According to HSE06, a (110) film of Zr3Fe2Cu (about 9 Å thick, with Zn for the outermost Cu) has a work function of 4.22 eV.

According to r²SCAN+SOC, TaNbSn(1 0 0) surface (I4mm) (film thickness 3.5 Å) has a work function of 3.78 eV.

At the HSE12s level, SrFe2NAs(1 0 0) surface (Cmcm) (film thickness 5.8 Å) (remark: doubtful: this k-mesh is coarse for a metal) shows a work function of 3.31 eV.

According to PBEsol, Ca2Rh6B(1 1 1) surface (Fm-3m) (film thickness 18.7 Å) has a work function of 4.01 eV.

According to HISS, the (100) surface of Rh3Pt (I4/mmm) (5.7 Å film) has a work function of 5.25 eV.

At the BEEF-vdW level, a (11-20)-oriented slab of RhCo3Pt (thickness ~8 Å, Ir replacing the outermost Rh atoms) shows a work function of 4.96 eV.

According to HSE12, Y3RhIn2Al3(10-10) surface (P-62m) (film thickness 6.2 Å) has a work function of 3.33 eV.

According to PBEsol, BaSr2Ca4(11-20) surface (P3m1) (film thickness 6.0 Å) has a work function of 2.65 eV.

According to PBEsol, the (100) surface of Pt4CuAl3 (Fmmm) (7.9 Å film) (remark: doubtful) has a work function of 4.92 eV.

According to HSE06, HfTi2C2N(1 1 0) surface (I4mm) (film thickness 8.8 Å) has a work function of 3.53 eV.

At the PBEsol level, BaSc2As2(1 0 0) surface (I4/mmm) (film thickness 8.8 Å) shows a work function of 3.45 eV.

At the r2SCAN level, the (101) surface of TiNb4Ge3 (I4/mcm) (4.5 Å film) shows a work function of 4.08 eV.

At the r2SCAN level, CaPt6B2(10-11) surface (P6/mmm) (film thickness 7.2 Å) shows a work function of 4.97 eV.

At the LDA level, arsenopyrite-type iridium pernitride(0 1 0) surface (film thickness 9.8 Å) shows a work function of 5.30 eV.

At the PBEsol level, the (100) surface of Ag2CuSbSe4 (I-42m) (8.6 Å film) shows a work function of 4.90 eV.

At the HSE06 level, PdAu2Sn2(0 0 1) surface (C2/c) (film thickness 9.8 Å) shows a work function of 4.50 eV.